First-principles data

Ti2GeSi in P21/m / isotropic Eliashberg theory in r²SCAN / superconducting Tc within the isotropic approximation to Eliashberg theory 0.0 K
Zr3ZnO in Cmcm / isotropic Eliashberg theory in r²SCAN / superconducting Tc within the isotropic approximation to Eliashberg theory 1.3 K
Er₅As₄Se in Immm, #71 / isotropic Eliashberg theory in r²SCAN / superconducting Tc within the isotropic approximation to Eliashberg theory 0.0 K
Sc₄Pd₃Cu in P4/mmm, #123 / isotropic Eliashberg theory in PBEsol / superconducting Tc within the isotropic approximation to Eliashberg theory 0.0 K